First-principles data

[PBEsol on HSE06 geometries] cubic diamond (C), substitutional Mo dopant, charge -1, spin 1/2, about D2d symmetry, nucleus: C with 4 C at 1.50 to 1.56 Å, 2.59 Å from the atom with the most spin, mean of 8 alike: isotropic ¹³C hyperfine coupling constant = 10.6 MHz, dipolar part of the ¹³C hyperfine interaction, (A∥ − A_iso)/2 = 1.26 MHz, spin density integrated over the atom's Voronoi cell = 0.009 electrons
[r²SCAN+rVV10//rev-vdW-DF2] surface reaction cyclo[C(CH2)CHCHCHCH]* -> cyclo[C(CH2)CCHCHCH]* + H* on Si-terminated ZrSi2(021) (cell setting with c < a < b) (remark: not checked against measurements): ΔE_rxn (species adsorbed separately) = -0.50 eV
[r²SCAN] wurtzite GaN (No. 186), Ga vacancy neighboring a Cd atom occupying a Ga lattice site, net spin 2 μB at charge -2 and 1 μB at charge -3 (remark: the pair isn't bound at some charges; this method missed its lab check): (-2/-3) thermodynamic transition level above the valence band edge = 1.66 eV, (-2/-3) thermodynamic transition level below the conduction band edge = 0.71 eV
[rev-vdW-DF2] α-cristobalite SiO2(101) with 4.9 single silanols per nm², band of the rock of CH3 bonded to Al (5 modes per cell) at the reacting site after the step O-SiMe3* + Al2Me6 → O-Al2Me5* + SiMe4 (earlier: SiMe3(NMe2) binds at O-H and loses NMe2 as HNMe2), 1.6 nm² cell (remark: not checked against measurements; the product may have lower forms; less sure, as it couples to atoms that were held): IR intensity per cell with the field normal to the surface = 7.9 km/mol
[RPBE//r²SCAN+rVV10] bixbyite Y2O3(111) fluorinated to 9.3 F nm⁻², etch step *YF2 + HCl(g) → *YF2-Cl + H (on 1 O) (HCl splitting its H-Cl bond), at a site with one Y that starts bonded to O at 2.20, O at 2.22, O at 2.28, O at 2.33, F at 2.29 and F at 2.38 Å, 1.94 nm² cell (remark: not checked against measurements; the surface has many forms, and lower ones may exist): adsorption energy ΔE_ads of the unreacted species (more negative = more strongly bound) = 0.03 eV, product energy relative to the separated reactants = -0.93 eV
[optB86b-vdW on r²SCAN geometries] tetragonal titanium nitride Ti2N (No. 136), Sc impurity, rich limits set by the pure elements or spontaneous vacancies, ignoring other compounds (remark: the same calculation in r2SCAN missed its lab check): activation energy for Ti-vacancy-mediated diffusion at equilibrium under Ti-rich conditions, referenced to the most stable site = 6.13 eV, activation energy for Ti-vacancy-mediated diffusion at equilibrium under N-rich conditions, referenced to the most stable site = 3.96 eV
[r²SCAN molecular dynamics] reconstruction of clean monoclinic HfO2(001) in which 2 Cl were then put in place of O at 5.7 per nm², recoil ejection of HfCl4 from the surface, kick along the outward normal to the group HfCl4 as a whole with ligands that it shared with its neighbours, which has 1 Hf-O and 2 Cl-Hf bonds to the surface and whose Hf lies 1.98 Å below the highest atom, 1.06 nm² cell at 0 K (remark: not checked against measurements; may be off, as the trajectory didn't conserve energy well; the threshold for a recoil of one of its atoms alone could be quite different): recoil energy at the ejection threshold = 3.70 eV, threshold recoil energy / frozen-atom removal energy = 0.89
[r²SCAN] BN (F-43m), Y migration by the vacancy mechanism, path: the lowest for long-range travel, on B's site, paired with a vacancy of B, charge -3 (remark: not checked against measurements): diffusion energy barrier = 4.80 eV, migration volume (positive if pressure raises the barrier) = 1.0 Å^3, strain derivative of the migration barrier for biaxial strain in the (001) plane (tensile positive), minimum over orientations = -155 meV/%, rate of change of the diffusion barrier with equibiaxial tensile strain in the (001) plane, highest value over orientations = 195 meV/%, lower limit over orientations of the slope of hopping barrier versus tensile strain, uniaxial loading along [110] = -228 meV/%, highest change in migration barrier per unit tensile strain over all orientations, uniaxial stress along [110] = 230 meV/%